DFT results

When a shorted capacitor of polar (Pca21) HfO2 (001) between Ti-ended TiN(111) electrodes (8 cation planes thick, rock-salt TiN strained to fit the film, abrupt single-domain model, polarization counted from cubic fluorite, with 1/2 O added for each outermost cation at its top interface) is calculated with LDA on r²SCAN+rVV10 geometries (remark: not checked against measurements), the change in mean electron barrier of both interfaces on polarization reversal (Pup − P_down) is -0.15 eV and the energy per unit area for upward polarization relative to downward is -0.06 J/m2.